At the HSE06 hybrid DFT level, CsSmCdSe3 (space group Cmcm) (r2SCAN+rVV10 optimized structure) (remark: 4f levels left out) shows a calculated Eg^dir of 3.04 eV. In the lab, it shows a band gap of 2.47 eV (single crystal, (010) face).